DFT results

When Pd in Im-3m is calculated with r2SCAN, the electrons per atom (filled shells, Pd 4d) is 9.3 and the band centre from the Fermi level (filled shells, Pd 4d) is -2.45 eV.
We ran r2SCAN on Ca1 Co1 Ga5 in #123 and found that its electrons per atom (filled shells, Co 3d) is 8.0, its band centre from the Fermi level (filled shells, Co 3d) is -1.64 eV, its electrons per atom (filled shells, Ga 4s) is 1.2, its band centre from the Fermi level (filled shells, Ga 4s) is -6.16 eV, its electrons per atom (filled shells, Ga 4p) is 2.1 and its band centre from the Fermi level (filled shells, Ga 4p) is -3.31 eV.